{"compound": "FePt (iron platinum)", "space_group": "C2/m", "system": "(1 0 0) surface, 8.6 Å film", "method": "DFT (PBEsol)", "work function φ [eV]": 5.2}